Computed values

Compound, Space group, System, Method, Remark, Electron affinity χ [eV], experimental value
Sc₂TiSiO₇, Cm, "(010) facet, 8.7 Å film", GGA-PBE, -, 2.47, -
wurtzite AlAs, P6₃mc, "(112̄0) facet, 10.1 Å film", GGA-PBE, -, 3.88, "AlAs (zincblende, F-43m): electron affinity = 3.5 eV (298 K)"
SiGeO₄, I4₁md, "(110) facet, 4.3 Å film", GGA-PBEsol, -, 5.52, -
LiAgF₂, I4̄2d, "(110) facet, 7.3 Å film", GGA-PBE, -, 4.18, -
Cd2In2O5, P-3m1, "sheet, 1 layer", PBE+D4, -, 7.00, -
cubic GaP, -, "(110) facet, 5.8 Å film", GGA-PBEsol, -, 5.09, "electron affinity = 3.45 eV (single crystal, (110) face, cleaved surface, approximate preliminary value, photoemission)"
β-Si₃N₄, -, "(0001) facet, 5.9 Å film", SCAN, -, 3.87, Si3N4 (amorphous): electron affinity = 2.1 eV
diamond-cubic Ge, Fd3̄m, "(111) facet, 6.6 Å film, hydrogen-capped", GGA-PBEsol, -, 3.93, -
Pb₂SSe, R3̄m, "(112̄0) facet, 8.6 Å film", LDA, -, 3.65, -
CaPbF₄, P2₁/m, "(010) facet, 3.8 Å film", HSE06@PBE, -, 1.59, -
cinnabar HgTe, -, "(101̄0) facet, 10.4 Å film", PBE+D3(BJ), -, 4.38, HgTe (F-43m): electron affinity = 5.5 eV
Bi₂Sb₂Se₃Te₃, C2/m, "(010) facet, 4.2 Å film", GGA-PBEsol, -, 3.49, -
HfSe₂, -, sheet, HSE, -, 4.78, -
ZnGeN₂, P2₁/c, "(010) facet, 6.4 Å film", r²SCAN, -, 4.21, -
GeBrI, P3m1, "sheet, 3 layers", LDA, doubtful, 3.85, -
In₂Al₂N₃As, Cm, "(010) facet, 7.0 Å film", LDA, -, 4.51, -
matlockite-type BaFCl, -, "(100) facet, 6.5 Å film", PBE0@PBE, -, 0.70, -
InGaSe₂, R3m, "sheet, 1 layer", LDA, doubtful, 4.63, -
SiSe2, I-42d, "(110) surface, 12.1 Å film", PBE+D3, -, 4.10, -
NaLiSe, F4̄3m, "(110) facet, 18.4 Å film", SCAN, "doubtful: the cells may differ in a second way, such as a distortion that only some of them made, so their differences needn't come from the stated change", 1.86, -
GaAlN₂, P3m1, "(112̄0) facet, 9.4 Å film", PBE+D3(BJ), -, 3.41, -
Cd₂Hg₂SeTe₃, R3m, "(112̄0) facet, 4.6 Å film", r²SCAN, -, 3.66, -
Ga₂S₃, R3̄c, "(112̄0) facet, 9.3 Å film", GGA-PBE, -, 5.63, -
CsLaNF, R3m, "(112̄0) facet, 7.7 Å film", PBE0@PBE, -, 0.77, -